DFT results

Calculations on LiRbTe2Zn [I-4m2] (keeping the KLiZnTe2 lattice) with PET-OMAD-S (machine-learned potential) yield a C44 of 13.42 GPa, an isotropic Poisson ratio (VRH) of 0.268, a v_L (polycrystal) of 3.070 km/s, a speed of sound (shear waves, polycrystal) of 1.728 km/s and a Debye characteristic temperature from elastic data of 189.5 K.

Calculations on BaO8V5 [P4/m] with PET-MAD-S 1.6 (machine-learned potential) yield a C44 of 95.00 GPa, an isotropic Poisson ratio (VRH) of 0.266, a v_L (polycrystal) of 7.650 km/s, a speed of sound (shear waves, polycrystal) of 4.318 km/s and a Debye characteristic temperature from elastic data of 647.0 K.

Calculations on Cr2FeGaN [P4/mmm] with HSE06 hybrid DFT (remark: doubtful) yield a C44 of 59.88 GPa, an isotropic Poisson ratio (VRH) of 0.253, a v_L (polycrystal) of 5.903 km/s, a speed of sound (shear waves, polycrystal) of 3.393 km/s and a Debye characteristic temperature from elastic data of 473.3 K.

With PET-OMat-S (machine-learned potential), we obtain for Al4AuNi [P3m1] a C44 of 44.08 GPa, an isotropic Poisson ratio (VRH) of 0.361, a v_L (polycrystal) of 4.788 km/s, a speed of sound (shear waves, polycrystal) of 2.234 km/s and a Debye characteristic temperature from elastic data of 301.3 K.

Calculations on Hg3S6Se2Zn5 [P3m1] with Stillinger-Weber (force field) yield a C44 of 24.46 GPa, an isotropic Poisson ratio (VRH) of 0.349, a v_L (polycrystal) of 4.379 km/s, a speed of sound (shear waves, polycrystal) of 2.111 km/s and a Debye characteristic temperature from elastic data of 250.8 K.

With MACE-MPA-0 (machine-learned potential), we obtain for C2Si3Sn [P3m1] a C44 of 41.49 GPa, an isotropic Poisson ratio (VRH) of 0.320, a Vickers hardness (empirical model) of 6.843 GPa, a v_L (polycrystal) of 6.527 km/s, a speed of sound (shear waves, polycrystal) of 3.359 km/s and a Debye characteristic temperature from elastic data of 447.8 K.

With r2SCAN meta-GGA, we obtain for LiIrSn2O6 [R3] (on the lattice of LiIrPb2O6) a C44 of 63.85 GPa, an isotropic Poisson ratio (VRH) of 0.188, a v_L (polycrystal) of 4.854 km/s, a speed of sound (shear waves, polycrystal) of 3.009 km/s and a Debye characteristic temperature from elastic data of 424.8 K.

Calculations on Ni2PtTa [P4/mmm] with EAM (force field) yield a C44 of 108.7 GPa, an isotropic Poisson ratio (VRH) of 0.365, a v_L (polycrystal) of 4.184 km/s, a speed of sound (shear waves, polycrystal) of 1.931 km/s and a Debye characteristic temperature from elastic data of 274.8 K.

Calculations on AgCu2GaTe4 [I-42m] with SevenNet-0 (machine-learned potential) yield a C44 of 9.83 GPa, an isotropic Poisson ratio (VRH) of 0.427, a v_L (polycrystal) of 3.065 km/s, a speed of sound (shear waves, polycrystal) of 1.094 km/s and a Debye characteristic temperature from elastic data of 121.2 K.

Calculations on NaIn3P2Te2 [P-4m2] (on the lattice of AgIn3P2Te2) with SevenNet-l3i5 (machine-learned potential) yield a C44 of 1.92 GPa and an isotropic Poisson ratio (VRH) of 0.424.

With MACE-MPA-0 (machine-learned potential), we obtain for CrFe3S6 [R-3] a C44 of 32.21 GPa, an isotropic Poisson ratio (VRH) of 0.206, a v_L (polycrystal) of 4.433 km/s, a speed of sound (shear waves, polycrystal) of 2.696 km/s and a Debye characteristic temperature from elastic data of 356.2 K.

Calculations on CuInPdTi [F-43m] with r2SCAN meta-GGA yield a C44 of 79.03 GPa and an isotropic Poisson ratio (VRH) of 0.383.

With r2SCAN meta-GGA, we obtain for NiAlSn [F-43m] a C44 of 57.28 GPa, an isotropic Poisson ratio (VRH) of 0.292, a v_L (polycrystal) of 5.400 km/s, a speed of sound (shear waves, polycrystal) of 2.928 km/s and a Debye characteristic temperature from elastic data of 377.9 K.

With SevenNet-0 (machine-learned potential), we obtain for Fe2TiZn [P4/mmm] (remark: doubtful: it relaxed to a cell whose proportions differ from the given one's by over 8%) a C44 of 69.41 GPa and an isotropic Poisson ratio (VRH) of 0.360.

Calculations on Al4CoNi2Ti [P4/mmm] with PET-OMat-S (machine-learned potential) yield a C44 of 107.9 GPa, an isotropic Poisson ratio (VRH) of 0.282, a v_L (polycrystal) of 6.703 km/s, a speed of sound (shear waves, polycrystal) of 3.692 km/s and a Debye characteristic temperature from elastic data of 520.6 K.

Calculations on Fe5Ta3 [R32] with MACE-MPA-0 (machine-learned potential) yield a C44 of 77.59 GPa, an isotropic Poisson ratio (VRH) of 0.321, a v_L (polycrystal) of 4.718 km/s, a speed of sound (shear waves, polycrystal) of 2.422 km/s and a Debye characteristic temperature from elastic data of 338.4 K.

With r2SCAN meta-GGA, we obtain for Al5NiRhRu3 [P4mm] a C44 of 120.4 GPa, an isotropic Poisson ratio (VRH) of 0.266, a v_L (polycrystal) of 6.867 km/s, a speed of sound (shear waves, polycrystal) of 3.877 km/s and a Debye characteristic temperature from elastic data of 546.4 K.

With MACE-MPA-0 (machine-learned potential), we obtain for Li6SrZn4 [P-6m2] a C44 of 14.37 GPa, an isotropic Poisson ratio (VRH) of 0.281, a v_L (polycrystal) of 3.602 km/s, a speed of sound (shear waves, polycrystal) of 1.987 km/s and a Debye characteristic temperature from elastic data of 244.9 K.

With MACE-MPA-0 (machine-learned potential), we obtain for AlN6W5 [P3m1] a C44 of 56.16 GPa, an isotropic Poisson ratio (VRH) of 0.346, a v_L (polycrystal) of 4.855 km/s, a speed of sound (shear waves, polycrystal) of 2.354 km/s and a Debye characteristic temperature from elastic data of 347.8 K.

With DFT (PBEsol), we obtain for IrAuF6 [R-3] a C44 of 1.43 GPa and an isotropic Poisson ratio (VRH) of 0.440.

Calculations on O6VY3 [R3] with CHGNet 0.3.0 (machine-learned potential) yield a C44 of 37.01 GPa, an isotropic Poisson ratio (VRH) of 0.379, a v_L (polycrystal) of 5.907 km/s, a speed of sound (shear waves, polycrystal) of 2.604 km/s and a Debye characteristic temperature from elastic data of 365.3 K.

Calculations on Co3Cu [P63/mmc] with PET-OMat-S (machine-learned potential) yield a C44 of 72.78 GPa, an isotropic Poisson ratio (VRH) of 0.306, a v_L (polycrystal) of 5.828 km/s, a speed of sound (shear waves, polycrystal) of 3.084 km/s and a Debye characteristic temperature from elastic data of 460.1 K.

Calculations on MgY2Ag [P4/mmm] with PET-OMat-S (machine-learned potential) yield a C44 of 32.39 GPa, an isotropic Poisson ratio (VRH) of 0.286, a v_L (polycrystal) of 4.046 km/s, a speed of sound (shear waves, polycrystal) of 2.214 km/s and a Debye characteristic temperature from elastic data of 249.4 K.

With PET-OMat-S (machine-learned potential), we obtain for α-BW a C44 of 181.5 GPa, an isotropic Poisson ratio (VRH) of 0.280, a v_L (polycrystal) of 6.063 km/s, a speed of sound (shear waves, polycrystal) of 3.349 km/s and a Debye characteristic temperature from elastic data of 507.3 K. As measured, it has a Debye temperature of 391 K (calorimetric, low-temperature specific heat).

Calculations on N2SeTi2 [P63/mmc] (keeping the Hf2N2Se lattice) with SevenNet-l3i5 (machine-learned potential) yield a C44 of 12.28 GPa, an isotropic Poisson ratio (VRH) of 0.405, a v_L (polycrystal) of 4.750 km/s, a speed of sound (shear waves, polycrystal) of 1.895 km/s and a Debye characteristic temperature from elastic data of 258.9 K.

With GFN1-xTB (tight binding), we obtain for Al3As2P [I-4m2] a C44 of 41.20 GPa, an isotropic Poisson ratio (VRH) of 0.301, a Vickers hardness (empirical model) of 4.719 GPa, a v_L (polycrystal) of 5.715 km/s, a speed of sound (shear waves, polycrystal) of 3.047 km/s and a Debye characteristic temperature from elastic data of 364.4 K.

With PET-OMat-S (machine-learned potential), we obtain for AgIr6Rh [P4/mmm] a C44 of 150.3 GPa, an isotropic Poisson ratio (VRH) of 0.295, a v_L (polycrystal) of 4.940 km/s, a speed of sound (shear waves, polycrystal) of 2.665 km/s and a Debye characteristic temperature from elastic data of 361.0 K.

Calculations on InSSc2 [R-3m] with MACE-MPA-0 (machine-learned potential) yield a C44 of 56.21 GPa, an isotropic Poisson ratio (VRH) of 0.265, a v_L (polycrystal) of 5.336 km/s, a speed of sound (shear waves, polycrystal) of 3.018 km/s and a Debye characteristic temperature from elastic data of 361.8 K.

Calculations on Cs3RbSe2 [P-4m2] with SevenNet-l3i5 (machine-learned potential) yield a C44 of 3.42 GPa, an isotropic Poisson ratio (VRH) of 0.325, a v_L (polycrystal) of 2.286 km/s, a speed of sound (shear waves, polycrystal) of 1.164 km/s and a Debye characteristic temperature from elastic data of 105.5 K.

With MACE-MPA-0 (machine-learned potential), we obtain for Ga2GeIr2 [P-3m1] (remark: doubtful: it relaxed to a cell whose proportions differ from the given one's by over 8%) a C44 of 58.53 GPa, an isotropic Poisson ratio (VRH) of 0.363, a v_L (polycrystal) of 4.465 km/s, a speed of sound (shear waves, polycrystal) of 2.072 km/s and a Debye characteristic temperature from elastic data of 273.8 K.

Calculations on As2In7P2Sb3 [R3m] with MACE-MPA-0 (machine-learned potential) yield a C44 of 15.93 GPa, an isotropic Poisson ratio (VRH) of 0.328, a Vickers hardness (empirical model) of 2.779 GPa, a v_L (polycrystal) of 3.716 km/s, a speed of sound (shear waves, polycrystal) of 1.879 km/s and a Debye characteristic temperature from elastic data of 198.8 K.

With PET-OMat-S (machine-learned potential), we obtain for Au5Ag [P-62m] a C44 of 19.84 GPa, an isotropic Poisson ratio (VRH) of 0.427, a v_L (polycrystal) of 3.011 km/s, a speed of sound (shear waves, polycrystal) of 1.071 km/s and a Debye characteristic temperature from elastic data of 138.4 K.